{"compound": "Ta2Nb2Mn", "space_group": "I4/mmm, tetragonal", "system": "(110) facet, 8.9 Å thick layer", "method": "PBEsol", "WF [eV]": 4.55}
{"compound": "IrRh3", "space_group": "Pm-3m", "system": "(111) surface, 4.4 Å film", "method": "HSE06", "WF [eV]": 5.34}
{"compound": "CaCu2Ge", "space_group": "P63/mmc, hexagonal", "system": "(10-10) facet, 10.7 Å thick layer", "method": "HSE06", "WF [eV]": 3.25}
{"compound": "TiPt2Al4", "space_group": "R-3m, rhombohedral", "system": "(10-11) facet, 10.9 Å thick layer", "method": "HSE06", "WF [eV]": 4.41}
{"compound": "TlSe-type InGaSe2", "system": "(100) facet, 12.2 Å thick layer", "method": "r²SCAN+SOC", "WF [eV]": 5.19}
{"compound": "Ru5Ir4", "space_group": "I4/mmm, tetragonal", "system": "(100) facet, 12.1 Å thick layer", "method": "PBEsol", "WF [eV]": 4.60}
{"compound": "Ag2In", "system": "thin film exposing the (101) face, ≈8-Å-thick layer, film plane {610} in the underlying cubic frame, outermost In exchanged for Bi", "method": "PBEsol", "WF [eV]": 4.20}
{"compound": "Ti2CoCu", "space_group": "Fm-3m, cubic", "system": "(110) facet, 4.2 Å thick layer", "method": "r2SCAN", "WF [eV]": 3.99}